DFT results

| Formula | Case | Method | Remark | Hf-177 isotropic HFCC [MHz] | Axial part (A∥ − A$_{iso}$)/2 of the ¹⁷⁷Hf hyperfine tensor [MHz] |
|---|---|---|---|---|---|
| monoclinic HfO$_{2}$ | complex formed by a strontium atom occupying a hafnium lattice site and a titanium atom occupying a hafnium lattice site (SrHf–TiHf), charge -1, spin 1/2, about C1 symmetry, nucleus: Hf with 7 O at 2.04 to 2.21 Å, 2.16 Å from the atom with the most spin | HSE | this charge is never the stable one; the isotropic part lacks core polarization | -11.0 | -0.58 |